{"formula": "CaMg5Se6", "sg": "C2/m", "case": "neutral Mg vacancy (site 1 of 3), 36-atom cell, from the pure elements", "xc": "LDA", "remark": "doubtful: it includes the strain energy of another functional's geometry", "formation enthalpy [eV]": 4.7}
{"formula": "monoclinic Mo-Ag compound Mo₇Ag", "sg": "C2/m", "case": "neutral Mo-on-Ag antisite, 32-atom cell, Ag-rich", "xc": "WC", "remark": "doubtful: it includes the strain energy of another functional's geometry", "formation enthalpy [eV]": -2.3}
{"formula": "trigonal silver rhodium bromide Ag₂RhBr₆", "sg": "P-31m", "case": "two-dimensional crystal, 1 layer", "xc": "rVV10", "formation enthalpy [eV atom⁻¹]": -0.5}
{"formula": "tetragonal Ti-Pd compound Ti₃Pd₅", "sg": "P4/mmm", "case": "Cr-for-Ti substitution (next to 10 Pd and 4 Ti), 1 in 12", "xc": "PBEsol", "remark": "doubtful", "total magnetization of the cell [μB]": 2.347}
{"formula": "Sc4Pd2NiZn", "sg": "R-3m", "case": "(11-20) surface, 6.9 Å film", "xc": "PET-OMat-S (machine-learned potential)", "surface energy [J/m2]": 1.1}
{"formula": "MnFe3Co3", "sg": "R3m", "xc": "r²SCAN", "remark": "doubtful", "formation enthalpy [eV atom⁻¹]": 0.1}
{"formula": "rhombohedral iron tin germanide Fe₃SnGe", "sg": "R-3m", "case": "(10-11) slab, 17.0 Å film", "xc": "MS-B86bl", "density of states N(E) averaged over approximately E_F ± 0.2 eV [states/eV per atom]": 0.526, "spin polarisation near the Fermi level [%]": 5.45, "largest local magnetic moment (spin contribution) [μB]": 2.389}
{"formula": "monoclinic Na₂GeS₃", "sg": "P2₁/c", "case": "Ga-for-Ge substitution, 25% Ga", "xc": "HSE06", "calculated largest gap near E_F [eV]": 3.040, "calculated ε(lowest unoccupied) − ε(highest occupied) [eV]": 0.395, "total magnetization of the cell [μB]": 1, "largest local magnetic moment (spin contribution) [μB]": 0.419}
{"formula": "tetragonal Sc-Au-Ag compound ScAuAg", "sg": "P4/nmm", "xc": "optB88-vdW", "density of states N(E) averaged over approximately E_F ± 0.2 eV [states/eV per atom]": 0.338}
{"formula": "Sc4PdGa3", "sg": "Pmm2", "case": "Hf substituting for Sc (next to 7 Ga), 1 in 16", "xc": "HSEsol", "density of states N(E) averaged over approximately E_F ± 0.4 eV [states/eV per atom]": 0.531}
{"formula": "Mg2Si", "sg": "Fm-3m", "case": "(111) surface, 14.6 Å film", "xc": "r²SCAN", "IP [eV]": 3.4}
{"formula": "Rh2CoAl", "sg": "Fm-3m", "xc": "OFR2", "remark": "doubtful: it includes the strain energy of another functional's geometry", "formation enthalpy [eV atom⁻¹]": -0.5}
{"formula": "K3H2GeNO3", "sg": "P-1", "case": "In substituting for Ge, 1 in 4", "xc": "DD-RSH-CAM", "calculated ε(lowest unoccupied) − ε(highest occupied) [eV]": 4.592, "total magnetization of the cell [μB]": 1, "largest local magnetic moment (spin contribution) [μB]": 0.789}
{"formula": "cubic Ti-Nb-Zn compound TiNbZn₄", "sg": "F-43m", "case": "neutral Zn monovacancy, 24-atom cell, from the pure elements", "xc": "GAM", "remark": "doubtful: it includes the strain energy of another functional's geometry", "formation enthalpy [eV]": 2.3}
{"formula": "monoclinic Hg₃S₂Se", "sg": "Cc", "case": "(010) slab, 6.3 Å film", "xc": "HISS", "calculated direct gap E_g,dir [eV]": 1.935}
{"formula": "Hf2ZnC", "sg": "Cmcm", "xc": "PET-MAD-S 1.6 (machine-learned potential)", "bulk modulus B [GPa]": 132}